[DFT-r2SCAN] indium zinc oxide (amorphous, 2 In per 1 Zn), O atom (bonded to 2 In and 2 Zn; 2.70 Å from the defect) at an O vacancy with one H 2.8 Å away (charge -1; as H on metal; the missing O was bonded to 3 In; the metals nearest to the vacant site are In at 1.4 Å, Zn at 2.0 Å, Zn at 2.4 Å, In at 2.5 Å and Zn at 3.2 Å) (remark: such values missed their lab check; a learned potential made the glass; the structure isn't a minimum in HSE06; it may ionize in a larger cell; metals trap two of the electrons, and in HSE06 such forms are almost never as stable as charge +1): quadrupole coupling C_Q of ¹⁷O = -2.26 MHz, field-gradient asymmetry η = 0.36